PET-OMat-S (machine-learned potential) predicts that monoclinic As4Ba2In2Sr [C2/m] has an atomic volume of 31.1 Å³ per atom.